Computed values

crystal; space group; system; functional; remark; result
TiSSe; -; freestanding sheet, in-plane uniaxial ε = +1.2%, ⊥ shortest lattice translation; DFT (PBEsol); -; "energy difference ΔE with respect to the unstrained lattice 0.968 meV atom⁻¹; uniaxial stress (tension positive) 0.829 N/m"
La₂MnSnO₆; C2/m, #12; -1% uniaxial deformation along [100]; PET-OMat-S (machine-learned potential); -; "energy difference ΔE with respect to the unstrained lattice 0.594 meV atom⁻¹; uniaxial stress σ (positive in tension) -1.368 GPa"
CoNi₃Si₄; R3, #146; -0.5% isotropic strain within the (0001) plane; MACE-MPA-0 (machine-learned potential); -; "energy difference ΔE with respect to the unstrained lattice 0.547 meV atom⁻¹; average in-plane normal stress (+ tensile, − compressive) -1.600 GPa"
MnFeCo₃Ni₃; R3̄m, #166; under biaxial strain of +1.6% in the (0001) plane, other dimensions fixed; DFT (PBEsol); doubtful; energy difference ΔE with respect to the unstrained lattice 7.827 meV atom⁻¹
BaPbSn₂O₆; P4/mmm, #123; -1% uniaxial deformation along [100]; DFT (PBEsol); -; "energy difference ΔE with respect to the unstrained lattice 1.139 meV atom⁻¹; uniaxial stress σ (positive in tension) -2.472 GPa"
CdHg₂Zn₃O₆; Cm, #8; +1.5% isotropic strain within the (100) plane; DFT-LDA; -; "energy difference ΔE with respect to the unstrained lattice 2.096 meV atom⁻¹; average in-plane normal stress (+ tensile, − compressive) 1.637 GPa"
TiMo₂NiGe₈; Pm, #6; -2% isotropic strain within the (010) plane; SevenNet-l3i5 (machine-learned potential); -; "energy difference ΔE with respect to the unstrained lattice 4.510 meV atom⁻¹; average in-plane normal stress (+ tensile, − compressive) -2.173 GPa"
Sn₂S₃Se; P3m1, #156; -0.5% isotropic strain within the (0001) plane; PBEsol+D3(BJ); -; "energy difference ΔE with respect to the unstrained lattice 0.629 meV atom⁻¹; average in-plane normal stress (+ tensile, − compressive) -0.777 GPa"
NiAs-type PtSb; P6₃/mmc, #194; under biaxial strain of +2% in the (0001) plane, other dimensions fixed; PET-OMAD-S (machine-learned potential); -; "energy difference ΔE with respect to the unstrained lattice 13.29 meV atom⁻¹; average in-plane normal stress (+ tensile, − compressive) 4.913 GPa"
HfTiS₄; -; freestanding sheet, +3% in-plane biaxial strain; DFT (PBE); doubtful; energy difference ΔE with respect to the unstrained lattice 16.88 meV atom⁻¹
FeCo₂Sn₃; Cmmm, #65; -1% uniaxial deformation along [100]; PET-OMat-S (machine-learned potential); -; "energy difference ΔE with respect to the unstrained lattice 0.554 meV atom⁻¹; uniaxial stress σ (positive in tension) -1.048 GPa"
Pt3PdGeSi3; Pm; +1.6% biaxial strain in the (001) plane; PET-MAD-S 1.6 (machine-learned potential); -; "energy difference ΔE with respect to the unstrained lattice 5.322 meV atom⁻¹; average in-plane normal stress (+ tensile, − compressive) 3.429 GPa"
Li₂TiO₃; C2/c, #15; under biaxial strain of -2.4% in the (001) plane, other dimensions fixed; rigid-ion Morse (force field); -; "energy difference ΔE with respect to the unstrained lattice 11.74 meV atom⁻¹; average in-plane normal stress (+ tensile, − compressive) -9.391 GPa"
gamma-TiCu; P4/nmm, #129; +1% isotropic strain within the (100) plane; DFT (PBE); doubtful: it includes the strain energy of another functional's geometry; energy difference ΔE with respect to the unstrained lattice -2.601 meV atom⁻¹
h-ScN; P63/mmc; -3% uniaxial strain along [0001], other dimensions held; revPBE+D3(BJ)-ATM; -; "energy difference ΔE with respect to the unstrained lattice 15.48 meV atom⁻¹; uniaxial stress σ (positive in tension) -13.35 GPa"
MnZnSb₂O₇; C2, #5; uniaxial [010] strain of +1.6%, laterally clamped; SevenNet-0 (machine-learned potential); -; "energy difference ΔE with respect to the unstrained lattice 0.844 meV atom⁻¹; uniaxial stress σ (positive in tension) 1.121 GPa"
wurtzite InSb; -; +1% isotropic strain within the (112̄0) plane; DFT-LDA; -; "energy difference ΔE with respect to the unstrained lattice 1.740 meV atom⁻¹; average in-plane normal stress (+ tensile, − compressive) 0.849 GPa"
ZnSiO₃; R32, #155; -2% uniaxial deformation along [0001]; DFT (PBEsol); -; "energy difference ΔE with respect to the unstrained lattice 4.412 meV atom⁻¹; uniaxial stress σ (positive in tension) -7.753 GPa"
Ga₃AlP₄; Pmm2, #25; uniaxial [001] strain of -3%, laterally clamped; PET-OMat-S (machine-learned potential); -; "energy difference ΔE with respect to the unstrained lattice 7.306 meV atom⁻¹; uniaxial stress σ (positive in tension) -3.751 GPa"
Y₂GeSiO₇; Cm, #8; +2% uniaxial deformation along [001]; DFT (PBEsol); -; "energy difference ΔE with respect to the unstrained lattice 1.747 meV atom⁻¹; uniaxial stress σ (positive in tension) 2.256 GPa"
CsMnI₃; P6₃/mmc, #194; under biaxial strain of -3.6% in the (0001) plane, other dimensions fixed; CHGNet 0.3.0 (machine-learned potential); -; "energy difference ΔE with respect to the unstrained lattice 7.500 meV atom⁻¹; average in-plane normal stress (+ tensile, − compressive) -0.897 GPa"
BaPbHfZrO6; Pmmm; +2% uniaxial strain along [010]; r2SCAN meta-GGA; -; "energy difference ΔE with respect to the unstrained lattice 4.122 meV atom⁻¹; uniaxial stress σ (positive in tension) 4.560 GPa"
Ta₅NbN₃; Cm, #8; +2% isotropic strain within the (001) plane; r2SCAN meta-GGA; doubtful; energy difference ΔE with respect to the unstrained lattice 16.82 meV atom⁻¹
α-SnO; P4/nmm, #129; +1.6% isotropic strain within the (001) plane; PBE+D3(BJ); doubtful; energy difference ΔE with respect to the unstrained lattice 3.990 meV atom⁻¹